Calculated properties

| formula | symmetry | case | method | result |
|---|---|---|---|---|
| CdI2-type hafnium(IV) sulfide | - | point defect Cl_{S}, 1 in every 18 substituted | PET-OMat-S+D3(BJ) (machine-learned potential) | substitution energy -0.52 eV |
| arsenic | Cmce | nanosheet, 2-layer-thick film | r²SCAN+D3(BJ) | mean distance to the nearest neighbour 2.469 Å; height between the outermost atoms 7.918 Å; mean spacing of the layers 5.541 Å |